Simulation summary

Task: estimate the GGA-PBEsol result for the orthorhombic NiCuZn₂ (110) surface in Pmmm (d_slab = 10.4 Å).
Answer: calculated band gap 0.00 eV